Simulation summary

Q: What does PET-OMAD-S (machine-learned potential) give for AlLa2Si2 (Immm) (remark: without LO-TO splitting)?
A: The highest zone-center phonon frequency is 311 cm-1.

Task: estimate the r2SCAN meta-GGA result for NbRuSi (P-6m2) (+2% biaxial strain in the (10-10) plane) (remark: without LO-TO splitting).
Answer: highest zone-center phonon frequency 371 cm-1

Task: estimate the DFT (PBEsol) result for VW2Si6 (Fmmm) (remark: without LO-TO splitting).
Answer: highest zone-center phonon frequency 443 cm-1

Q: What does DFT (PBEsol) give for AlRu4Mo3 (Cmmm) (remark: without LO-TO splitting)?
A: The highest zone-center phonon frequency is 357 cm-1.

Task: estimate the SevenNet-l3i5 (machine-learned potential) result for Y2La2Ge2O (I4/mmm) (remark: without LO-TO splitting).
Answer: highest zone-center phonon frequency 331 cm-1

Q: What does PET-OMat-S (machine-learned potential) give for CuLaTe (P-6m2) (on the lattice of LaPdTe) (remark: without LO-TO splitting)?
A: The highest zone-center phonon frequency is 152 cm-1.

Q: What does r2SCAN meta-GGA give for Ag5Sr (F-43m) (remark: without LO-TO splitting)?
A: The highest zone-center phonon frequency is 213 cm-1.

Q: What does MACE-MPA-0 (machine-learned potential) give for VMg5O6 (C2/m) (remark: without LO-TO splitting)?
A: The highest zone-center phonon frequency is 494 cm-1.

Q: What does DFT (PBEsol) give for ordered Ga0.5Al0.5N (R-3m) (+0.8% uniaxial strain along [11-20]) (remark: without LO-TO splitting)?
A: The highest zone-center phonon frequency is 679 cm-1.

Task: estimate the HSE06 hybrid DFT result for MgIn2GeN4 (I-42m) (-0.5% biaxial strain in the (100) plane) (remark: without LO-TO splitting).
Answer: highest zone-center phonon frequency 716 cm-1

Q: What does DFT (PBEsol) give for CdNaKS2 (I-4m2) (remark: without LO-TO splitting)?
A: The highest zone-center phonon frequency is 293 cm-1.

Q: What does GFN1-xTB (tight binding) give for Nb7Au (P4/mmm) (remark: without LO-TO splitting)?
A: The highest zone-center phonon frequency is 197 cm-1.